Task: estimate the optB86b-vdW result for Mg3SnSTeSe2 [Cm] (remark: doubtful: it includes the strain energy of another functional's geometry).
Answer: energy of mixing from Mg3SnSSe3 and Mg3SnSTe3 in the Cm structure 13.24 meV/atom